Simulation summary

Crystal & Symmetry & System & Method & Remark & Result \\
\hline
the transition state of the gas-phase silylation Pt(CH2CHCH2)2 + Si2H6 → Pt(CH2CHCH2)(SiH3) + SiH3CH2CHCH2 & - & singlet path, step 1 of 2 & ωB97X-D3(BJ) & - & distance between the Pt and C atoms whose bond is broken in the reaction 2.14 Å; platinum-carbon bond order from Mayer analysis for the bond that the reaction breaks 1.78; length of the Si-Si bond cleaved in the reaction 2.43 Å; Mayer bond index of the scissile Si–Si bond 0.83; r_Pt–Si (bond formed during the reaction) 2.69 Å; Mayer bond order (MBO) of the Pt–Si bond created during the reaction 0.30 \\
4H-SiC & - & vacancy–arsenic complex (v_C–As_Si), 4H polytype, charge -1, on the C site with 4 Si at 1.89 Å and the Si site with 4 C at 1.89 to 1.90 Å, atom: As with 3 C at 1.99 to 2.00 Å, part of the defect & r2SCAN ΔSCF & such values missed their lab check & ΔE_B(As 3d) relative to As_Si (q = +1) -2.20 eV; initial-state contribution to the As 3d core-level shift relative to substitutional As on the Si site in charge state +1 -2.11 eV; As 3d XPS shift due to final-state effects (referenced to arsenic substituting for silicon in the +1 charge state) -0.09 eV \\
interstitial H in non-crystalline In-Ga oxide of metal ratio In:Ga = 1:1 & - & mean over samples & HSE06 (relaxed in HSE06) + transition-state theory with r2SCAN prefactors & a learned potential made the glass; the activation energy is too high, to judge by measurements & common logarithm of the defect's effective diffusion coefficient in cm² s⁻¹, 100 °C, E_F = E_C, trapping at charge -1 included -20.2; common logarithm of the defect's effective diffusion coefficient in cm² s⁻¹, 200 °C, E_F = E_C, trapping at charge -1 included -16.1; common logarithm of the defect's effective diffusion coefficient in cm² s⁻¹, 300 °C, E_F = E_C, trapping at charge -1 included -13.4; common logarithm of the defect's effective diffusion coefficient in cm² s⁻¹, 400 °C, E_F = E_C, trapping at charge -1 included -11.6 \\
polar orthorhombic (Pca21) ZrO2 & - & (001) film at 0% biaxial strain, uniform polarization reversal with oxygen crossing the cation planes, through Pbcm & DFT (LDA) & not checked against measurements & energy barrier to polarisation reversal, ΔE_b 133.0 meV per formula unit; half the switched polarization along c 66.1 μC/cm2 \\
single Mo-for-Al substitution 2.1 Å under the mixed Al–Co termination of CoAl(110) & - & - & rev-vdW-DF2 & - & Δz of Mo from the topmost clean-surface atoms (positive outward) -2.01 Å; Mo displacement from the ideal lattice site 0.11 Å; shortest Mo–Co distance 2.34 Å; atoms-in-molecules (AIM) charge of molybdenum 0.44 e; greatest distance moved by a host atom 0.08 Å \\
polar orthorhombic (space group No. 29) Hf0.5Zr0.5O2 co-substituted with La (6.25% of cation sites) and Al (6.25% of cation sites) plus compensating O-site vacancies (3.12% of O sites) & - & stress-free, one quasi-random Hf14Zr14La2Al2O62 cell & DFT-PBEsol & not checked against measurements; the polar phase is strongly distorted & lattice parameter a 5.246 Å; unit-cell dimension along the b axis 5.056 Å; lattice constant c 5.094 Å \\
surface reaction TiHCl3* → TiCl3* + H* on the Al-terminated γ-TiAl(110) surface & - & - & rev-vdW-DF2 & - & Ti–H distance in the transition state, breaking bond 2.41 Å; magnitude of the imaginary vibrational wavenumber at the saddle point, slab kept rigid 399 cm-1; Q_ads^TS (Bader, net) -1.79 e; ΔE_ZPE‡ for the forward reaction -0.07 eV \\
dissociation of Cl from adsorbed SiClOC(CH3)(CHC(CH3)(O)), leaving SiOC(CH3)(CHC(CH3)(O))* with Cl* also adsorbed, on the Ni/Si-terminated (111) facet of NiSi & - & - & harmonic transition-state theory on rev-vdW-DF2 & this method missed its lab check on barriers & log10 of the forward rate coefficient in s⁻¹ at 200 °C 5.3; log10 of the forward rate coefficient in s⁻¹ at 300 °C 6.6; log10 of the forward rate coefficient in s⁻¹ at 400 °C 7.5 \\
corundum-type Ga2O3 & - & zirconium atom occupying a gallium lattice site (Zr_Ga), charge +1, no free-carrier scattering, averaged over directions & r2SCAN + T-matrix and Boltzmann transport & this method missed its lab check on dopants that give free carriers; the defect's scattering is probably a little low & defect density required to reduce the lattice thermal conductivity by 10% at room temperature 1.4e+20 cm⁻³ \\
reduced-density amorphous InGaZnO4 (ρ = 5.24 g cm⁻³) & - & 24 Zn atoms, defect-free, quenched sample 2 & HSE06 on r2SCAN geometries & such values missed their lab check; a learned potential made the glass & mean absolute C_Q(⁶⁷Zn) (all sites) 25.5 MHz; ⟨abs(C_Q)⟩ of ⁶⁷Zn over the 17 sites with 4 Zn–O bonds each 26.6 MHz; ⟨abs(C_Q)⟩ of ⁶⁷Zn over the 7 sites with 5 Zn–O bonds each 22.7 MHz \\
Si(100)-(2×1) with two H atoms per dimer, one at each end & - & F atom (in F4S, which has no bond to the surface; bonded to S; F-S 1.56 Å; one of 2 alike) of reacted SF6 (split into F4S (with no bond to the surface) and 2 × F (on Si)), coverage 0.85 per nm² & PBEsol ΔSCF on r2SCAN+rVV10 geometries & not checked against measurements; other products may be lower; less sure, as electrons probably drifted into a level that the hole pulls down & F 1s BE shift (reference: F attached to S in SF6 vapor) -1.78 eV \\
an O vacancy near the interface of amorphous ZrO2 on amorphous Al2O3 & - & 4.1 Å into the amorphous ZrO2 from interface 2, at a site bonded to 3 Zr & DFT-HSE06 & one site in one model; a metastable level; the glass itself may hold the carrier; not converged with the cell's size; this method missed its lab check & E(+1/0) − E_V, with E_V of amorphous ZrO2 4.29 eV; trap level (+1/0) below E_C of a-ZrO2 0.78 eV; E(+1/0) − E_V, with E_V of amorphous Al2O3 3.91 eV; trap level (+1/0) below E_C of a-Al2O3 1.53 eV \\
aqueous Ge-Si scission with F⁻ as the etching species (Ge(GeH3)2(OH)-SiH3 cluster for SiGe) & - & 3 further explicit waters, etchant at 1 mol/L, direct path with no adduct & r2SCAN-D4/SMD//B3LYP-D4 & this method missed its lab check & Gibbs energy change ΔG for forming the prereaction complex from the separated reactants at 25 °C 21.5 kJ mol⁻¹; Gibbs free energy change from the separated reactants to the bond-cleaved intermediate bearing a new group on the central atom at 25 °C 131.0 kJ mol⁻¹; ΔG of TS2 vs. separated reactants (H transfer, 25 °C) 126.1 kJ mol⁻¹; Gibbs energy ΔG of the post-reactive complex relative to the reactants at infinite separation (25 °C) 38.1 kJ mol⁻¹ \\
NH2/NH-terminated amorphous Si3N4 (4.3 NH2/nm², 4.3 NH/nm²) & - & reaction Mo(MeCp)(CO)2(NO) → Mo(MeCp)(CO)(NO)* + CO (Mo(MeCp)(CO)2(NO) = dicarbonyl(methylcyclopentadienyl)(nitrosyl)molybdenum), 1.16 nm² cell & r2SCAN+rVV10 & its edge-sharing tetrahedra may be unusually reactive; one patch of a glass that a learned potential made; the slab has a lower form & length of the new Mo-N bond in the product 2.22 Å \\
gaseous Ir(CO)(NH3) & - & name: ammine(carbonyl)iridium & CCSD(T)//ωB97X-D3(BJ) & not checked against measurements; includes a large, rough spin-orbit shift & vertical first electron affinity 0.60 eV; EA_ad 0.74 eV; E(neutral) − E(anion) at the anion's equilibrium geometry 0.78 eV \\
amorphous InGaZnO_x (In/Ga/Zn molar ratio 5/1/6) & - & Zn atom (bonded to 5 O; 2.93 Å from the defect) at interstitial H (charge -1; as a hydroxyl; nearest metals Zn at 2.1 Å, In at 2.4 Å, Zn at 2.5 Å, Zn at 2.6 Å and Zn at 2.9 Å) & DFT-r2SCAN & not checked against measurements; a learned potential made the glass; the structure isn't a minimum in HSE06; it may ionize in a larger cell; metals trap two of the electrons, and in HSE06 such forms are almost never as stable as charge +1; includes a lasting rearrangement of the glass; without the cell's charged background, about 0.2 eV higher per unit of positive charge; with the core hole its sign may differ & ΔE_B(Zn 1s, initial state) with respect to the pristine-film Zn average 0.16 eV; Zn 1s binding energy shift in the initial-state approximation, relative to the same atom without the defect 0.15 eV \\
gas-phase reaction PH2Cl → PH + HCl & - & - & transition-state theory on ωB97M(2)//ωB97M-V & not checked against measurements; the products need a change of spin & log10 of the high-pressure-limit unimolecular rate constant k∞ in s⁻¹ at 200 °C -18.0; log10 of the high-pressure-limit unimolecular rate constant k∞ in s⁻¹ at 300 °C -12.3; log10 of the high-pressure-limit unimolecular rate constant k∞ in s⁻¹ at 400 °C -8.3 \\
SiH* ⟶ H* + Si* dissociation on the Si-terminated (110) facet of Mo5Si3 & - & - & harmonic transition-state theory on r2SCAN+rVV10//rev-vdW-DF2 & the same calculation in rev-vdW-DF2 missed its lab check on barriers & log10 of the forward rate coefficient in s⁻¹ at 200 °C 9.2; log10 of the forward rate coefficient in s⁻¹ at 300 °C 9.9; log10 of the forward rate coefficient in s⁻¹ at 400 °C 10.4; log10 of the reverse rate constant in s⁻¹ at 300 °C, per site at unit coverages 9.9 \\
clean Cu(111) & - & reaction Hf(NMe2)4 → C8H23HfN4* + H* (by C-H scission; Hf(NMe2)4 = tetrakis(dimethylamido)hafnium) at a full inhibitor layer of 1,3-dimethylimidazol-2-ylidene (bound by IMe → C5H7N2* + ½ H2; 3.4 per nm²), 1.48 nm² cell & r2SCAN+rVV10 & its electronic state is in doubt; the inhibitors move aside, over an unknown barrier & transition-state C–H distance (reacting atoms) 2.06 Å; transition-state H–Cu distance (reacting atoms) 1.79 Å; transition-state C–Cu distance (reacting atoms) 3.33 Å \\
Ar + W system (two neutral atoms in free space) & - & lowest electronic state found, relative to the separate atoms & scalar-relativistic CCSD(T) & not checked against measurements & interaction potential at an internuclear distance of 0.4 Å 3563.3 eV; interaction potential at an internuclear distance of 0.45 Å 2502.5 eV; interaction potential at an internuclear distance of 0.5 Å 1793.7 eV; interaction potential at an internuclear distance of 0.6 Å 989.6 eV; interaction potential at an internuclear distance of 0.7 Å 586.8 eV; interaction potential at an internuclear distance of 0.8 Å 358.2 eV \\
slab model of the monoclinic HfO2 (101) surface (P21/c, free-standing, 7 cation layers) & - & bare & one-shot HSE06 on r2SCAN+rVV10 orbitals and geometries & this method missed its lab check; the k-mesh can miss a band edge & depth of the bulk valence band maximum below the average of the two surface vacuum levels 7.09 eV \\
CuAl2 & I4/mcm & O trapped at a vacancy of Cu, O next to 4 Al, including the vacancy's formation, O taken from H2O with release of H2, removed Cu referred to the pure element & PBEsol on rescaled r2SCAN geometries & not checked against measurements & solution energy without ZPE correction -0.06 eV; solution energy including r2SCAN zero-point energy -0.29 eV \\
the reaction W(CO)6(g) + 2/3 Si3H8(g) → WSi2(s) + 6 CO(g) + 8/3 H2(g) & - & - & ωB97M(2) with measured sublimation enthalpies and rev-vdW-DF2's formation energy of the solid & the same calculation in ωB97M-V missed its lab check & enthalpy change of the reaction at 298 K 1.86 eV \\
zero-bias junction of FE Hf0.5Zr0.5O2(001) (Pca2_1) with Nb-terminated NbN(111) on both sides & - & 8 cation planes thick, ordered alloy, rock-salt NbN strained to fit the film, abrupt single-domain model, polarization counted from cubic fluorite & PBEsol with a finer k-mesh on r2SCAN+rVV10 geometries & the same calculation in HSE06 missed its lab check; an electrode reconstructed; a band edge may be pinned at the Fermi level & electron Schottky barrier height with polarization pointing away from the interface 0.79 eV; electron Schottky barrier height with polarization pointing toward the interface 0.30 eV; Φ_p (P pointing away from the interface) 3.23 eV; depth of the valence-band maximum below the electrode Fermi level (P toward the interface) 3.72 eV \\